According to r²SCAN with HSE06 band edges, a HfRu/c-BN (110) stack (remark: this method failed its lab check) has a Schottky barrier height for electrons of 2.90 eV and a Schottky barrier height for holes of 2.88 eV.

At the r²SCAN with HSE06 band edges level, ReRu deposited on amorphous HfSiO$_4$ (remark: a learned potential made the glass; doubtful) shows a Schottky barrier height for holes of 4.359 eV.

At the DFT (r2SCAN) level, ScSi on Si(001), with segregated F shows an interfacial energy γ of 0.06 J/m2.

According to r²SCAN+rVV10 with HSE06 band edges, an orthorhombic KAuO$_2$ (011)/tetragonal La$_2$O$_2$Te (101) stack has a VBM of the film relative to the substrate of -2.22 eV and a CBM of the film relative to the substrate of -1.94 eV.

At the r²SCAN+rVV10 with HSE06 band edges level, a tetragonal BaTe$_3$ (100)/cubic AlP (110) stack shows a VBM of the film relative to the substrate of 0.51 eV and a CBM of the film relative to the substrate of -0.37 eV.

According to r²SCAN+rVV10 with HSE06 band edges, a cubic AlSb (110)/cubic RbI (100) stack has a VBM of the film relative to the substrate of 2.10 eV and a CBM of the film relative to the substrate of -0.95 eV.

At the r²SCAN+rVV10 level, hexagonal Zr$_2$InN (0001) on top of SiO$_2$ (101) [I-42d] shows a shortest interfacial contact distance of 2.11 angstrom.

At the DFT (r2SCAN) level, crystalline NbScN$_2$ deposited on amorphous Al$_2$O$_3$, with 2 interfacial O atoms per nm² (remark: a learned potential made the glass; this method failed its lab check) shows an eWF of 4.611 eV.